Computed values

Task: estimate the r2SCAN+rVV10 result for a shorted GaN thin-film capacitor (wurtzite structure, (0001) orientation) with MoN(0001) electrodes terminated by nitrogen (8 cation planes thick, NiAs-type MoN strained to fit the film, abrupt single-domain model, at the interface that the polarization points toward) (remark: not checked against measurements; an electrode reconstructed).
Answer: number of contacts from film Ga to electrode N, normalized by interface area 11.4 per nm², shortest distance from a film gallium atom to an electrode nitrogen atom 2.01 Å, average Ga(film)–N(electrode) bond length 2.01 Å, number of contacts from film Ga to electrode Mo, normalized by interface area 11.4 per nm², shortest distance from a film gallium atom to an electrode molybdenum atom 3.25 Å and average Ga(film)–Mo(electrode) bond length 3.26 Å

Q: What does r2SCAN+rVV10 give for a capacitor at V = 0 (film: wurtzite GaN (0001), both electrodes: HfN (111) with N termination) (8 cation planes thick, rock-salt HfN strained to fit the film, abrupt single-domain model, at the interface that the polarization points toward) (remark: not checked against measurements; an electrode reconstructed)?
A: The number of contacts from film Ga to electrode N, normalized by interface area is 11.4 per nm², the shortest distance from a film gallium atom to an electrode nitrogen atom is 1.93 Å, the average Ga(film)–N(electrode) bond length is 1.93 Å, the number of contacts from film Ga to electrode Hf, normalized by interface area is 34.2 per nm², the shortest distance from a film gallium atom to an electrode hafnium atom is 3.49 Å and the average Ga(film)–Hf(electrode) bond length is 3.50 Å.